crystal & case & method & remark & result \\
\hline
isolated neutral Cl–Pt atom pair & lowest electronic state found, spin-unrestricted & scalar-relativistic r²SCAN & - & N↑ − N↓ at 0.3 Å separation 1; N↑ − N↓ at 0.35 Å separation 1; N↑ − N↓ at 0.4 Å separation 1; N↑ − N↓ at 0.45 Å separation 1; N↑ − N↓ at 0.5 Å separation 1; N↑ − N↓ at 0.6 Å separation 1 \\
isolated neutral Ti–Ta atom pair & lowest electronic state found, spin-unrestricted & scalar-relativistic PBE0 & unlike r2SCAN's & N↑ − N↓ at 1.5 Å separation 3; N↑ − N↓ at 1.6 Å separation 3 \\
isolated neutral Al–Br atom pair & lowest electronic state found, spin-unrestricted & scalar-relativistic MP2 & unlike r2SCAN's & N↑ − N↓ at 0.45 Å separation 2; N↑ − N↓ at 0.5 Å separation 2 \\
isolated neutral Y–I atom pair & lowest electronic state found, spin-unrestricted & scalar-relativistic PBE0 & unlike r2SCAN's & N↑ − N↓ at 1.5 Å separation 2; N↑ − N↓ at 1.6 Å separation 0.00 \\
isolated neutral Fe–Pt atom pair & lowest electronic state found, spin-unrestricted & scalar-relativistic Hartree-Fock & unlike r2SCAN's & N↑ − N↓ at 0.45 Å separation 2; N↑ − N↓ at 1.3 Å separation 4; N↑ − N↓ at 1.6 Å separation 6; N↑ − N↓ at 1.8 Å separation 6 \\
an isolated pair of neutral Nb and Ru atoms & lowest electronic state found, spin-unrestricted & scalar-relativistic MP2 & unlike r2SCAN's & N↑ − N↓ at 0.45 Å separation 1; N↑ − N↓ at 0.5 Å separation 1 \\
isolated neutral Be–Os atom pair & lowest electronic state found, spin-unrestricted & scalar-relativistic r²SCAN & spin-contaminated, so the true ground state's may differ & N↑ − N↓ at 1.4 Å separation 2; N↑ − N↓ at 1.5 Å separation 2; N↑ − N↓ at 1.6 Å separation 2; N↑ − N↓ at 1.8 Å separation 2 \\
isolated neutral Al–Ru atom pair & lowest electronic state found, spin-unrestricted & scalar-relativistic Hartree-Fock & unlike r2SCAN's & N↑ − N↓ at 0.4 Å separation 3; N↑ − N↓ at 1.3 Å separation 3; N↑ − N↓ at 1.4 Å separation 3; N↑ − N↓ at 1.6 Å separation 3; N↑ − N↓ at 1.8 Å separation 3; N↑ − N↓ at 2 Å separation 3 \\
an isolated pair of neutral B and In atoms & lowest electronic state found, spin-unrestricted & scalar-relativistic r²SCAN & - & N↑ − N↓ at 1.5 Å separation 2; N↑ − N↓ at 1.6 Å separation 2; N↑ − N↓ at 1.8 Å separation 2; N↑ − N↓ at 2 Å separation 2 \\
isolated neutral Br–Rb atom pair & lowest electronic state found, spin-unrestricted & scalar-relativistic r²SCAN & - & N↑ − N↓ at 1.4 Å separation 0.00; N↑ − N↓ at 1.5 Å separation 2; N↑ − N↓ at 1.6 Å separation 2; N↑ − N↓ at 1.8 Å separation 0.00; N↑ − N↓ at 2 Å separation 0.00; N↑ − N↓ at 2.2 Å separation 0.00 \\
isolated neutral Pd–Pb atom pair & lowest electronic state found, spin-unrestricted & scalar-relativistic r²SCAN & - & N↑ − N↓ at 0.4 Å separation 0.00; N↑ − N↓ at 0.45 Å separation 0.00; N↑ − N↓ at 0.5 Å separation 2; N↑ − N↓ at 0.7 Å separation 2; N↑ − N↓ at 0.8 Å separation 2; N↑ − N↓ at 0.9 Å separation 2 \\
an isolated pair of neutral Xe and Lu atoms & lowest electronic state found, spin-unrestricted & scalar-relativistic Hartree-Fock & unlike r2SCAN's & N↑ − N↓ at 0.4 Å separation 3; N↑ − N↓ at 1.3 Å separation 3 \\
an isolated pair of neutral Li and Hg atoms & lowest electronic state found, spin-unrestricted & scalar-relativistic r²SCAN & - & N↑ − N↓ at 0.4 Å separation 1; N↑ − N↓ at 0.45 Å separation 1; N↑ − N↓ at 0.5 Å separation 1; N↑ − N↓ at 0.6 Å separation 1; N↑ − N↓ at 0.7 Å separation 1; N↑ − N↓ at 0.8 Å separation 1 \\
isolated neutral H–Rb atom pair & lowest electronic state found, spin-unrestricted & scalar-relativistic r²SCAN & - & N↑ − N↓ at 0.25 Å separation 0.00; N↑ − N↓ at 0.3 Å separation 0.00; N↑ − N↓ at 0.35 Å separation 0.00; N↑ − N↓ at 0.4 Å separation 0.00; N↑ − N↓ at 0.45 Å separation 0.00; N↑ − N↓ at 0.5 Å separation 0.00 \\
isolated neutral Sc–Sc atom pair & lowest electronic state found, spin-unrestricted & scalar-relativistic ωB97M-V & unlike r2SCAN's & N↑ − N↓ at 0.9 Å separation 2; N↑ − N↓ at 1.3 Å separation 2; N↑ − N↓ at 1.4 Å separation 0.00; N↑ − N↓ at 1.5 Å separation 0.00; N↑ − N↓ at 1.6 Å separation 0.00; N↑ − N↓ at 2 Å separation 0.00 \\
isolated neutral B–Xe atom pair & lowest electronic state found, spin-unrestricted & scalar-relativistic PBE0 & unlike r2SCAN's & N↑ − N↓ at 1.6 Å separation 1 \\